Formula, Space group, System, Method, Remark, Result
V5MoSi2, "P-4m2, tetragonal", -, r²SCAN, doubtful, room-temperature resistivity 186 μΩ·cm
YAl2, "P6/mmm, hexagonal", "(0001) biaxial strain, ε∥ = +2%, ε⊥ = 0", MS-B86bl, -, density of states within about 0.2 eV of the Fermi energy 0.424 states/eV per atom; avg. Fermi velocity vF 5.803 10⁵ m/s; mean in-plane normal stress in the tension-positive convention 3.729 GPa
CdBePH, P3m1, -, HSE, without LO-TO splitting, highest-frequency Γ mode without LO–TO splitting 1322 cm⁻¹
CuPd3Ni4, "R-3m, rhombohedral", -, r²SCAN, -, "density of states within about 0.4 eV of the Fermi energy 0.781 states/eV per atom; DOS spin polarization near EF -59.65 %; maximum zone-centre vibrational frequency of the computational cell 294.9 cm⁻¹; largest atomic spin magnetic moment 0.928 Bohr magnetons; E_mix (ref. PdNi and CuNi, both R-3m) 13.55 meV per atom"
Te4Sb3AsCl4, "Cm, monoclinic", -, SCAN+rVV10, -, theoretical band gap 0.7 eV
CrFe2Pd2, I4/mmm, at 4.5 GPa, PET-OMat-S (machine-learned potential), without LO-TO splitting, highest-frequency Γ mode without LO–TO splitting 261 cm⁻¹
Sc3S2, "R-3m, rhombohedral", -1.2% [0001] uniaxial strain, LAK, -, theoretical band gap 0.0 eV
In2Ga2S3Se, R3m, +1% biaxial strain in the (0001) plane, optB88-vdW, -, average volume per atom 26 Å³/atom